1. vacuum-separated Hf0.5Zr0.5O2 (001) slab containing 6 cation planes and constructed from the non-centrosymmetric orthorhombic structure (space group Pca2_1), polar axis c, Hf and Zr in alternate planes, at +3% biaxial strain, with 1 × (OH⁻ added on the positive face and H⁺ added on the negative face) per 28 Å² cell: r2SCAN+rVV10 (remark: not checked against measurements) in-plane normal stress of the equally strained bulk along the 5.19 Å lattice vector (positive in tension) 12.70 GPa, in-plane normal stress of the equally strained bulk transverse to the 5.19 Å lattice vector (positive in tension) 10.90 GPa, magnitude of σxy in the identically strained bulk (x along the 5.19 Å cell edge, y in-plane) 0.05 GPa
2. vacuum-separated ZrO2 (011) slab containing 8 cation planes and constructed from the non-centrosymmetric orthorhombic structure (space group Pca2_1), polar direction c, strained -1.5% along both in-plane directions, no surface passivation, sides designated by the polarization of the bulk-truncated slab: r2SCAN+rVV10 (remark: not checked against measurements) in-plane normal stress of the equally strained bulk along the 5.19 Å lattice vector (positive in tension) -6.21 GPa, in-plane normal stress of the equally strained bulk transverse to the 5.19 Å lattice vector (positive in tension) -5.15 GPa, magnitude of σxy in the identically strained bulk (x along the 5.19 Å cell edge, y in-plane) 0.01 GPa